At the vdW-DF-cx level, IBr (space group P2_1/c) (remark: doubtful: it includes the strain energy of another functional's geometry) shows an E_f of -0.45 eV per atom. Measurements on IBr (Cmc21) find a formation enthalpy of -10.5 kJ/mol (298 K).

At the CHGNet 0.3.0+D3(BJ) (machine-learned potential) level, ZnCdSeTe (space group I2_12_12_1) (remark: without LO-TO splitting) shows a maximum zone-center phonon frequency (no LO-TO splitting) of 182 cm-1.